Calculated properties

crystal & symmetry & case & functional & remark & result \\
\hline
L10 VIr & P4/mmm & As substituting for Ir, 1 in 16 & r2SCAN & - & density of states within about 0.4 eV of the Fermi level 0.925 states/eV per atom \\
Co3PdNi4 & R3m & Cu substituting for Ni (site 2 of 4), 25% Cu & SOGGA & - & density of states within about 0.4 eV of the Fermi level 1.131 states/eV per atom; spin polarisation near the Fermi level -61.52 %; net spin moment of the cell 7.051 μB; largest spin moment on one atom 1.778 μB \\
Sc$_{2}$Au$_{2}$Zn$_{3}$ & C2/m, No. 12 & neutral vacant Sc site (Vac$_\text{Sc}$), 28-atom supercell & HSE06 & - & density of states within about 0.4 eV of the Fermi level 0.425 states/eV per atom \\
Nb$_{4}$Al$_{2}$CN & P$\bar{3}$m1, No. 164 & Ti substitutional on Nb (Ti$_\text{Nb}$) (next to 3 C), 1/16 substitution & r2SCAN & - & density of states within about 0.4 eV of the Fermi level 0.323 states/eV per atom \\
Sr$_{2}$Pt$_{4}$AlSi$_{3}$ & P$\bar{4}$m2, No. 115 & - & mBEEF & - & density of states within about 0.4 eV of the Fermi level 0.504 states/eV per atom \\
Zr6IrSb2 & P31m & - & MGGAC & - & density of states within about 0.4 eV of the Fermi level 0.703 states/eV per atom \\
PtNi$_{3}$GeSi$_{3}$ & R3, No. 146 & As substitutional on Ge (As$_\text{Ge}$), 1/4 substitution & r2SCAN & doubtful: the average over energy may be far from the value at the Fermi level itself, and can even change the other way & density of states within about 0.4 eV of the Fermi level 0.372 states/eV per atom \\
NiSi$_{2}$ & I4/mmm, No. 139 & ε$_{biaxial}$ = -0.75%, strain plane (001) & LAK & - & density of states within about 0.4 eV of the Fermi level 0.262 states/eV per atom \\
TaMo4Se10 & P1 & - & BEEF-vdW & - & density of states within about 0.4 eV of the Fermi level 0.386 states/eV per atom \\
V3C & Pmmn & neutral C interstitial, 32-atom cell & r²SCAN+D3(BJ)-ATM & - & density of states within about 0.4 eV of the Fermi level 0.564 states/eV per atom \\
Hf3Ni4Ge2Si2 & Immm & - & r²SCAN+rVV10 & - & density of states within about 0.4 eV of the Fermi level 0.341 states/eV per atom \\
AgBrCl & - & neutral vacant Br site (Vac$_\text{Br}$) in a sheet, 36-atom supercell & HSE06 & doubtful: the run may have ended in a false, metastable or unconverged electronic or spin state & density of states within about 0.4 eV of the Fermi level 0.628 states/eV per atom \\